Simulation summary

| compound | symmetry | theory | K_0 [GPa] |
|---|---|---|---|
| ZnHg2SeTe2 | Cm, No. 8 | PET-OMat-S (machine-learned potential) | 38 |